Nb self-diffusion along the Σ5 (210)[001] symmetric tilt grain boundary in bcc Nb by r2SCAN (remark: this method missed its lab check; may depend on the cell's width) → activation energy for Nb self-interstitial migration along [1-20] 1.73 eV